DFT results

crystal; symmetry; case; functional; remark; result
tetragonal HgGeSb₂; I4̄2d; (110) surface, 6.7 Å thick; DFT (r2SCAN); -; DOS within ~0.2 eV of EF 0.148 states/eV per atom
rhombohedral In₁₂SeS₃; R3̄m; -; hybrid DFT (HSE06); -; formation energy -0.2 eV atom⁻¹
trigonal In₄PAsSb₂; P3m1; bismuth atom occupying an arsenic lattice site (BiAs), on 1 of 4 sublattice sites; r2SCAN+rVV10; -; substitution energy E_sub 0.8 eV
tetragonal VNi; P4/nmm; (110) surface, 10.4 Å thick; hybrid DFT (HSE06); -; DOS within ~0.2 eV of EF 0.587 states/eV per atom
MgPt2In; -; (100) film, about 8 Å thick ({110} on the underlying tetragonal axes), with Sn for the outermost In; DFT-PBEsol; -; "average distance from each atom to its closest neighbor 2.721 Å; height difference Δz between the highest and lowest atoms 6.789 Å; distance from a substituted site to the nearest host atom in the film 2.695 Å"
monoclinic TaSnPtS₆; Cm; freestanding sheet, number of layers: 1; hybrid DFT (HSE06); -; calculated bandgap 0.0 eV
hexagonal La₆RhZn₂; P6̄2m; neutral antisite rhodium on the zinc sublattice (RhZn), 27-atom simulation cell; hybrid DFT (HSE06); -; DOS within ~0.4 eV of EF 0.975 states/eV per atom
antifluorite Na₂Se; -; neutral sodium monovacancy (VNa), 24-atom simulation cell; hybrid DFT (HSE06); doubtful: the cell's symmetry or starting geometry may have kept it from a lower structure; calculated energy gap between occupied and unoccupied states 0.000 eV
YIrSi3; I4mm; Ge substituting for Si (5-fold site), 1 in 15; DFT (LDA); doubtful: it includes the strain energy of another functional's geometry; substitution energy E_sub 0.4 eV
trigonal CaLa₂Te₃; P3̄m1; (101̄0) surface, 3.9 Å thick; DFT (LDA); -; work function φ 4.0 eV
CsHgAlF6; P312; neutral H interstitial, 27-atom cell, from the pure elements; DFT (LDA); doubtful: it includes the strain energy of another functional's geometry; E_f 0.3 eV
tetragonal Ca₂ZnNAs; P4/mmm; tin atom occupying an arsenic lattice site (SnAs), on 1 of 6 sublattice sites; WC; doubtful: it includes the strain energy of another functional's geometry; substitution energy E_sub 1.5 eV
monoclinic Pt₂GeSi₂; P2₁/m; -; DFT-PBEsol; -; volume per atom 17 Å^3/atom
Sb₃AsS₆; -; neutral arsenic monovacancy (VAs) in a sheet, 40-atom simulation cell; DFT-PBEsol; doubtful; work function φ 5.2 eV
orthorhombic CoCuIn; Cmcm; gold atom occupying a cobalt lattice site (AuCo), on 1 of 8 sublattice sites; DFT-PBEsol; -; "DOS within ~0.4 eV of EF 0.716 states/eV per atom; spin polarisation near the Fermi level -5.56 %; net spin magnetisation per cell 1.171 μ_B; highest spin moment of any atom 1.391 μ_B"
ScIn4AlN6; C2; neutral N vacancy (next to 3 In and 1 Sc), 36-atom cell, from the pure elements; r2SCAN+D3(BJ); doubtful: it includes the strain energy of another functional's geometry; E_f 2.3 eV
monoclinic ZnSn₄; C2/c; neutral tin monovacancy (VSn), 30-atom supercell, Sn-rich conditions; hybrid DFT (HSE06); doubtful: it includes the strain energy of another functional's geometry; E_f 0.2 eV
hexagonal Y₂PTe; P6₃/mmc; (112̄0) surface, 8.1 Å thick; r2SCAN+SOC; -; work function φ 3.4 eV
Ba4Bi2S; I4/mmm; -; r2SCAN+SOC; -; effective mass of electrons 0.27 m0
BaIn3Bi2; C2/m; -; DFT (r2SCAN); -; bulk modulus 27 GPa
tetragonal PrRu₂P₂; I4/mmm; (100) surface, 8.1 Å thick; BEEF-vdW; doubtful: it includes the strain energy of another functional's geometry; surface formation energy 1.7 J/m2
rhombohedral Ge₆AsNO₈F₆; R3; -; r2SCAN+rVV10; -; median of the energy distribution of optical transitions 7.255 eV
tetragonal BaSrPo₂; P4/mmm; -; PBEsol+D3; -; bulk modulus 35 GPa
hexagonal Ni₆TiSiGe₃; P6̄m2; -; MACE-MPA-0 (machine-learned potential); -; bulk modulus 163 GPa